Simulation summary

r2SCAN+rVV10 gives the etch step *Zn + *OH + HF(g) + H2O(g) → *Zn-F + H2O(g) + H2O(g) (HF turning OH into H2O, with H2O as the proton's relay, with its F going to Zn) on amorphous InGaZnO4 with 6.9 OH per nm² (1.16 nm² cell) (remark: one patch of a glass that a learned potential made; the surface is metastable, as it has a lower form) a new Zn–F bond length in the product of 1.96 Å.